K2NpTa3O12 (R-3m) / r2SCAN meta-GGA / formation energy from the elements: -2.84 eV/atom
YNiZn11 (C2/m) / r2SCAN meta-GGA / formation energy from the elements: -0.25 eV/atom
MnAlCm3S7 (P63) / r2SCAN meta-GGA / formation energy from the elements: -1.89 eV/atom
LiBa4Bi3O12 (Im-3m) / r2SCAN meta-GGA / formation energy from the elements: -2.00 eV/atom